1. O3W in P4/nmm, #129, under biaxial strain of +1.5% in the (001) plane: GGA-PBEsol theoretical band gap 0.50 eV [experiment: unstrained O3W (γ, monoclinic I): band gap 2.6 eV (298 K)]
2. AlHfN3Ti3 in P-6m2, #187, uniaxial strain ε = -1% along [11-20]: GGA-PBEsol theoretical band gap 0.00 eV